Calculated properties

Task: estimate the DD-r²SCAN result for a sulfur substitutional on oxygen in HfZrO₄ (Pc, #7) (at an O site coordinated by 2 Hf and 1 Zr (mean distance 2.11 Å), magnetic moment 1 μB in charge state +1 and 0 μB in charge state 0) (remark: one charge is never the lowest (negative U); such values missed their lab check).
Answer: reorganization energy in charge state +1, from the optimized geometry of charge state 0 0.94 eV, Huang-Rhys parameter for charge state +1, from the relaxed geometry of charge state 0 26, 1D effective phonon energy ħΩ, charge +1, +1/0 CCD 29 meV, reorganization energy in charge state 0, from the optimized geometry of charge state +1 1.03 eV, Huang-Rhys parameter for charge state 0, from the relaxed geometry of charge state +1 29 and 1D effective phonon energy ħΩ, charge 0, +1/0 CCD 29 meV

Task: estimate the r²SCAN result for Mg on In's site next to a vacancy of In in bixbyite In2O3 (Ia-3) (on the In site with 6 O neighbours at a mean 2.18 Å and the In site with 6 O neighbours at a mean 2.19 Å, net spin 3 μB at charge +1 and 2 μB at charge 0) (remark: the same atoms are lower as another defect; such values missed their lab check).
Answer: reorganization energy in charge state +1, from the optimized geometry of charge state 0 0.38 eV, Huang-Rhys parameter for charge state +1, from the relaxed geometry of charge state 0 8.9, 1D effective phonon energy ħΩ, charge +1, +1/0 CCD 28 meV, reorganization energy in charge state 0, from the optimized geometry of charge state +1 0.44 eV, Huang-Rhys parameter for charge state 0, from the relaxed geometry of charge state +1 10 and 1D effective phonon energy ħΩ, charge 0, +1/0 CCD 31 meV